First-principles data

Within ωB97X-D3(BJ), the protonolysis reaction Pt(CH₃)₂(CO)₂(g) + CH₃CH₂OH(g) → Pt(CH₃CH₂O)(CH₃)(CO)₂(g) + CH₄(g) is found to have a bond length r(Pt–C) (reactant 1, reacting bond) of 2.09 angstrom, a Mayer bond order of the first reactant's reacting platinum–carbon bond of 0.88, a Pt partial charge in the first reactant (Hirshfeld scheme) of 0.27 e, a length of the hydrogen–oxygen bond that reacts in the second reactant of 0.96 angstrom and a H–O Mayer bond order in the second reactant (reacting bond) of 0.98. Within ωB97X-D3(BJ), the gas-phase ligand exchange PtCl2(CO)2 + Al(C2H5)3 → Pt(C2H5)Cl(CO)2 + Al(C2H5)2Cl is found to have a length of the newly formed Pt–C bond in the first product of 2.08 angstrom, a MBO of the newly formed Pt–C bond in product 1 of 0.84, a net atomic charge of Pt in the first product by Hirshfeld partitioning of 0.30 e, a r_Al–Cl (new bond in product 2) of 2.11 angstrom, an Al-Cl Mayer BO (bond formed, product 2) of 1.14 and a Hirshfeld charge at the Al center of the second product of 0.56 e. Within ωB97X-D3(BJ), the initial complex of Pt(CH₂CHCH₂)₂ with AlH₃ on the gas-phase ligand-exchange pathway to PtH(CH₂CHCH₂) + AlH₂(CH₂CHCH₂) (singlet state) is found to have a d(Pt–C) for the bond broken by the reaction of 2.14 angstrom, a Mayer bond order of the Pt–C bond broken in the reaction of 1.71, a d(Al–H) for the bond broken by the reaction of 1.60 angstrom, a Mayer bond order of the Al–H bond broken in the reaction of 0.93, a Pt–H distance (bond formed in the reaction) of 3.26 angstrom and a platinum-hydrogen bond order from Mayer analysis for the bond that the reaction forms of 0.00.